compound; space group; method; frequency of the lowest Γ-point optical mode (negative values denote imaginary frequencies) [cm-1]
Hg3STe2; Imm2; PET-OMAD-S (machine-learned potential); 15.26